## tetragonal Mg2MnSbN [P4/mmm, tetragonal]
r2SCAN results
ferromagnetic stabilization energy relative to the lowest competing magnetic order: -153 meV per magnetic atom

## cubic ZrIrH6 [F-43m, cubic]
r2SCAN results
remark: the magnetic order is undecided
ferromagnetic stabilization energy relative to the lowest competing magnetic order: 0.0 meV per magnetic atom

## tetragonal LaScSb [I4/mmm, tetragonal]
r2SCAN+rVV10 results
ferromagnetic stabilization energy relative to the lowest competing magnetic order: 6 meV per magnetic atom

## rhombohedral Y2RuCl2 [R-3m, rhombohedral]
r2SCAN+rVV10 results
remark: the magnetic order is undecided
ferromagnetic stabilization energy relative to the lowest competing magnetic order: -0.1 meV per magnetic atom

## cubic LiFeO2 [Fd-3m, cubic]
r2SCAN+U results
ferromagnetic stabilization energy relative to the lowest competing magnetic order: 2 meV per magnetic atom

## orthorhombic ScRu2Si2 [Pbcm, orthorhombic]
r2SCAN results
ferromagnetic stabilization energy relative to the lowest competing magnetic order: -11 meV per magnetic atom